Computed values

Crystal & Symmetry & Case & Functional & Remark & Germanium-73 quadrupole coupling constant (QCC) [MHz] & Spin density integrated over the atom's Voronoi cell [electrons] \\
\hline
rutile GeO2 & P42/mnm & Au on Ge's site, charge 0, spin 1/2, about C2h symmetry, nucleus: Ge with 6 O at 1.82 to 1.93 Å, 2.94 Å from the atom with the most spin, mean of 2 alike & PBEsol on HSE06 geometries & - & -23.4 & 0.001 \\
α-Al2O3 & R-3c & C on Al's site next to Ge on Al's site, charge -1, spin 1/2, about C3 symmetry, nucleus: Ge with 3 O at 1.89 Å and 1 C at 1.91 Å, part of the defect and with the most spin & PBEsol on HSE06 geometries & this charge is never the stable one & 114 & 0.428 \\